DFT-r2SCAN gives an O atom (bonded to 2 In and 1 Zn; 3.38 Å from the defect) at an O vacancy holding two H (charge +2; as one H on metal and a hydroxyl; the missing O was bonded to 2 In and 1 Ga; nearest metals Ga at 1.7 Å, In at 2.0 Å, In at 2.4 Å, Ga at 3.3 Å and Zn at 3.8 Å) in amorphous InGaZnO4 of low density (4.75 g/cm³) (remark: not checked against measurements; a learned potential made the glass; without the cell's charged background, about 0.2 eV higher per unit of positive charge; with the core hole its sign may differ) an initial-state O 1s binding-energy shift (relative to its element's mean in the defect-free film) of -0.42 eV and an initial-state O 1s binding-energy shift (relative to the same atom without the defect) of 0.07 eV.